{"compound": "reduced-density amorphous InGaZnO₄ (ρ = 5.24 g cm⁻³)", "system": "Zn atom (bonded to 4 O at 1.92 to 2.11 Å), melt-quench model no. 4, without defects", "method": "HSE06 on r2SCAN geometries", "remark": "such values missed their lab check; a learned potential made the glass", "quadrupole coupling C_Q of ⁶⁷Zn [MHz]": -19.1}